- N vacancy near the interface of SiO2 on Si3N4 (model 2), 2.2 Å from interface 2 in a-Si3N4, coordinated by 3 Si: DFT-HSE06 (remark: one site in one model; one charge is only metastable; the glass itself may hold the carrier; this method missed its lab check; includes rebonding) vertical CTL (-2 → -1) referenced to the VBM of a-Si3N4 3.10 eV, E_rel (q: -2 → -1, after the vertical transition) 1.43 eV, offset ΔQ of the potential energy minima in the configuration coordinate diagram, -1/-2 13.1 amu^½ Å